Simulation summary

crystal & space group & case & observed & functional & remark & result \\
\hline
orthorhombic Zn$_2$MgSrH$_8$ & Cmmm, no. 65 & - & - & PET-MAD-S 1.6+D3(BJ) (machine-learned potential) & - & Γ-point frequency of the computational cell's topmost phonon branch 1751 cm-1 \\
CdPb2Zn2Se5 & R3m & - & - & LDA & - & CBM effective mass 0.60 m_0 \\
rock-salt stannous telluride & Fm$\bar{3}$m, no. 225 & uniaxially strained by -1.5% along [001] & unstrained SnTe (rock salt, Fm-3m): zone-centre TO phonon 3.2 meV (4 K) & PBEsol & without LO-TO splitting & highest-frequency Γ mode without LO–TO splitting 49 cm-1 \\
A15 BiNb$_3$ & - & - & - & WC & - & mean atomic volume 19.1 A^3/atom \\
Ta2MoN3 & R32 & +2% uniaxial strain along [0001], other dimensions held & - & HISS & - & frequency of the lowest Γ-point optical mode (negative values denote imaginary frequencies) 165.9 cm-1 \\
K3Lu3Se4S2 & C2/m & - & - & PBEsol & - & longitudinal sound speed in the polycrystalline material 3.762 km s⁻¹; S-wave velocity of the polycrystalline material 2.179 km s⁻¹; elastic-constant Debye temperature T$_D$ 242.0 K \\
tetragonal HfAsP & P4/nmm, no. 129 & - & - & PBEsol & - & stiffness matrix element C33 273.7 GPa; stiffness matrix element C44 36.19 GPa; unscreened plasma energy averaged over polarisation directions 4.875 eV; in-plane Drude plasma frequency 5.694 eV; intraband plasma frequency ω$_p$ (E ∥ c) 2.536 eV; orientationally averaged ρλ figure of merit 14.64 10⁻¹⁶ Ω m² \\
ceria (ceric oxide) & Fm$\bar{3}$m, no. 225 & biaxially strained by -4.5% in the (110) plane, cell otherwise fixed & unstrained CeO2 (Fm-3m): refractive index 2.404 (at 800 nm) & HSE06+BSE & doubtful & binding energy E$_b$ of the lowest-energy direct exciton 0.388 eV; lowest dipole-allowed exciton energy 3.657 eV; index of refraction at 589 nm (excitons included) 2.595 \\